formula  symmetry  theory  remark  energy of mixing from NaS and LiS in the P-62m structure [meV/atom]
Li5NaS6  #38  PBE+D3(BJ)  doubtful: it includes the strain energy of another functional's geometry  23.24
LiNa2S3  #38  r²SCAN  doubtful: it includes the strain energy of another functional's geometry  33.60